DFT results

r2SCAN, from the optical spectrum predicts that Ba<sub>2</sub>TaO<sub>4</sub> [I4/mmm] has a conduction-electron plasma energy of 3.40 eV.
r2SCAN, from the optical spectrum predicts that HfNbS<sub>4</sub> [P2/m] (wavelength: 633, thickness: 10) has a conduction-electron plasma energy of 3.13 eV.
r2SCAN, from the optical spectrum gives Pd<sub>3</sub>In [Pm-3m] a conduction-electron plasma energy of 5.42 eV.
r2SCAN, from the optical spectrum gives O3-NaTiO2 [R-3m] a conduction-electron plasma energy of 2.38 eV.
r2SCAN+rVV10, from the optical spectrum gives Ta5O11 [P-4m2] a conduction-electron plasma energy of 3.74 eV.
PBEsol, from the optical spectrum predicts that Sr4NiPt [R-3m] (wavelength: 633, thickness: 10) has a conduction-electron plasma energy of 2.49 eV.
r2SCAN+rVV10, from the optical spectrum gives Ti<sub>2</sub>PbC MAX phase a conduction-electron plasma energy of 4.50 eV.
r2SCAN+rVV10, from the optical spectrum gives Ba<sub>2</sub>BiSb<sub>2</sub> [Immm] a conduction-electron plasma energy of 3.69 eV.
r2SCAN, from the optical spectrum predicts that AgPTe<sub>2</sub> [R-3m] has a conduction-electron plasma energy of 4.46 eV.
r2SCAN, from the optical spectrum predicts that ScNb3S5 [P3m1] has a conduction-electron plasma energy of 3.28 eV.
r2SCAN, from the optical spectrum gives ZrHSe [R-3m] (wavelength: 1064, thickness: 10) a conduction-electron plasma energy of 1.61 eV.
r2SCAN, from the optical spectrum predicts that Nb<sub>5</sub>Sb<sub>4</sub> [I4/m] has a conduction-electron plasma energy of 2.79 eV.
r2SCAN+rVV10, from the optical spectrum predicts that BaSrPt2P2 [P-3m1] has a conduction-electron plasma energy of 4.82 eV.
r2SCAN, from the optical spectrum predicts that MgRuGe [P4/nmm] has a conduction-electron plasma energy of 2.91 eV.
r2SCAN, from the optical spectrum predicts that Ca<sub>5</sub>Ga<sub>3</sub> [I4/mcm] has a conduction-electron plasma energy of 2.42 eV.
r2SCAN, from the optical spectrum predicts that Hf2NCl2 [R-3m] (wavelength: 633, thickness: 10) has a conduction-electron plasma energy of 4.54 eV.
r2SCAN+rVV10, from the optical spectrum gives Lu<sub>4</sub>NH<sub>4</sub> [P3m1] a conduction-electron plasma energy of 2.73 eV.
r2SCAN, from the optical spectrum predicts that LiBaIn<sub>4</sub> [Pmma] has a conduction-electron plasma energy of 4.33 eV.
r2SCAN, from the optical spectrum gives Mg3In [I4/mmm] a conduction-electron plasma energy of 6.86 eV.
r2SCAN, from the optical spectrum predicts that ScTiRh5P2 [P4/mmm] (wavelength: 405, thickness: 10) has a conduction-electron plasma energy of 3.44 eV.
r2SCAN, from the optical spectrum gives ordered Mg<sub>0.125</sub>Zn<sub>0.875</sub> [P-6m2] a conduction-electron plasma energy of 7.39 eV.
r2SCAN+rVV10, from the optical spectrum gives Na<sub>2</sub>InSn [Pmmm] a conduction-electron plasma energy of 7.45 eV.
PBE, from the optical spectrum gives Mg<sub>2</sub>Pd [Pnma] (wavelength: 633, thickness: 10) a conduction-electron plasma energy of 6.37 eV.
r2SCAN, from the optical spectrum gives LiMgIrSn [F-43m] a conduction-electron plasma energy of 6.66 eV.